Li3SiTe3 (P-31m); DFT-r2SCAN; ε_elec from r2SCAN 5.70